Simulation summary

C10H8N2OS2 (space group P-1) was studied in r2SCAN+rVV10, where its CBM effective mass equals 4.40 mₑ.